First-principles data

Task: estimate the DD-RSH-CAM result for a Pt-on-Ga substitution in ordered Ga0.125Al0.875N (Cm, No. 8) (alloy with an ordered atomic arrangement).
Answer: d_min(Pt–N), q = +3 1.90 Å, Pt displacement from the ideal lattice site, charge state +3 0.12 Å, d_min(Pt–N), q = +2 1.96 Å, Pt displacement from the ideal lattice site, charge state +2 0.14 Å, d_min(Pt–N), q = +1 2.00 Å and Pt displacement from the ideal lattice site, charge state +1 0.09 Å